Calculated properties

(110) tetragonal GaAgS2 surface, 6.0 Å film; r2SCAN+D4; surface formation energy 0.60 J/m²
B20 RhGe (P213), (001) surface, 9.7 Å film; DFT-PBE (remark: doubtful: it includes the strain energy of another functional's geometry); surface formation energy 1.07 J/m²
(11-20) ZnCdS2 surface (P3m1, trigonal), 3.9 Å film; PBE+D3(BJ) (remark: doubtful: it includes the strain energy of another functional's geometry); surface formation energy 0.47 J/m²
(110) gamma-CuI surface, 8.4 Å film; PET-MAD-S 1.6+D3(BJ) (machine-learned potential); surface formation energy 0.30 J/m²
(11-20) SnPb4Te5 surface (R-3m, rhombohedral), 9.1 Å film; DFT-PBEsol; surface formation energy 0.33 J/m²
(100) antiferrodistortive TiSrO3 surface, 8.3 Å film; DFT-PBE; surface formation energy 0.95 J/m²
(100) PdPtFe2 surface (I4/mmm, tetragonal), 7.6 Å film; EAM (force field); surface formation energy 2.17 J/m²
(11-20) TiZrGe2 surface (P-6m2, hexagonal), 7.9 Å film; PET-OMat-S (machine-learned potential); surface formation energy 1.61 J/m²